Calculations on HfZrGe2 in P21/m (4 + 4 superlattice) with r2SCAN yield a mean nearest-neighbour (NN) distance of hafnium for a coordination number of 7 of 2.814 Å and a mean nearest-neighbour (NN) distance of zirconium for a coordination number of 7 of 2.823 Å.

Calculations on Hf3Zr3Pt4Ni2 in Pm (1 + 1 superlattice) with r2SCAN yield a mean nearest-neighbour (NN) distance of hafnium for a coordination number of 7 of 2.788 Å and a mean nearest-neighbour (NN) distance of zirconium for a coordination number of 7 of 2.793 Å.